Simulation summary

crystal  symmetry  method  result
tetragonal Pd-Cu-Au compound Pd5Cu4Au4  I4/m  DFT (r2SCAN)  field gradient Vzz (Au) 5.67 ×10²¹ V/m²; field gradient's asymmetry (Au) 0.55; quadrupole coupling size (Au) 75.0 MHz; highest NQR line (Au) 39.3 MHz
orthorhombic Sc-Pt-Zn compound Sc2Pt2Zn  Immm  DFT (r2SCAN)  field gradient Vzz (Pt) 34.4 ×10²¹ V/m²; field gradient's asymmetry (Pt) 0.50
rhombohedral Ca-Pt-Al compound CaPt6Al12  R-3m  DFT (r2SCAN)  field gradient Vzz (Pt) -7.36 ×10²¹ V/m²; field gradient's asymmetry (Pt) 0.03
hexagonal La-Mg-Pt-Au compound La3Mg3Pt2Au  P-62m  DFT (r2SCAN)  field gradient Vzz (Pt) 28.1 ×10²¹ V/m²; field gradient's asymmetry (Pt) 0.00; field gradient Vzz (Au) 5.90 ×10²¹ V/m²; field gradient's asymmetry (Au) 0.00
La3IrS2  I4/mmm  r²SCAN+rVV10  field gradient Vzz (Ir) 39.6 ×10²¹ V/m²; field gradient's asymmetry (Ir) 0.00; quadrupole coupling size (Ir) 782 MHz; highest NQR line (Ir) 391 MHz
tetragonal Cl4K2O2Os  I4/mmm  DFT (r2SCAN)  field gradient Vzz (Os) -70.9 ×10²¹ V/m²; field gradient's asymmetry (Os) 0.00
Fr2HgTe2  C2/m  r²SCAN+rVV10  field gradient Vzz (Hg) -67.0 ×10²¹ V/m²; field gradient's asymmetry (Hg) 0.07; quadrupole coupling size (Hg) 627 MHz; highest NQR line (Hg) 314 MHz
La2RhAu3Al4  P-4m2  DFT (r2SCAN)  field gradient Vzz (Rh) 0.78 ×10²¹ V/m²
orthorhombic Zr-Ti-Pt compound ZrTiPt  Imma  DFT (r2SCAN)  field gradient Vzz (Pt) 2.60 ×10²¹ V/m²; field gradient's asymmetry (Pt) 0.99
monoclinic Y-Ti-Ir compound Y2TiIr2  C2/c  DFT (r2SCAN)  field gradient Vzz (Ir) -23.6 ×10²¹ V/m²; field gradient's asymmetry (Ir) 0.62; quadrupole coupling size (Ir) 466 MHz; highest NQR line (Ir) 248 MHz
monoclinic Pd-Ag-Au compound Pd4Ag3Au2  C2/m  DFT (r2SCAN)  field gradient Vzz (Au) -3.46 ×10²¹ V/m²; field gradient's asymmetry (Au) 0.46; quadrupole coupling size (Au) 45.8 MHz; highest NQR line (Au) 23.7 MHz
monoclinic IrV2Te6 (iridium vanadium telluride)  C2/m  DFT (r2SCAN)  field gradient Vzz (Ir) 10.9 ×10²¹ V/m²; field gradient's asymmetry (Ir) 0.22; quadrupole coupling size (Ir) 214 MHz; highest NQR line (Ir) 108 MHz
LaAuGa  Pnma  DFT (r2SCAN)  field gradient Vzz (Au) 23.7 ×10²¹ V/m²; field gradient's asymmetry (Au) 0.23
orthorhombic RbNa2Hg2Br7 (rubidium sodium mercury bromide)  Imm2  r²SCAN+rVV10  field gradient Vzz (Hg) 10.9 ×10²¹ V/m²; field gradient's asymmetry (Hg) 0.96; quadrupole coupling size (Hg) 102 MHz; highest NQR line (Hg) 58.2 MHz
monoclinic AuRhF6 (gold rhodium fluoride)  C2/m  r²SCAN+rVV10  field gradient Vzz (Au) 37.1 ×10²¹ V/m²; field gradient's asymmetry (Au) 0.87; quadrupole coupling size (Au) 490 MHz; highest NQR line (Au) 274 MHz
rhombohedral Sr-Ir-Zn-Sn compound SrIrZnSn  R3m  DFT (r2SCAN)  field gradient Vzz (Ir) 26.5 ×10²¹ V/m²; field gradient's asymmetry (Ir) 0.00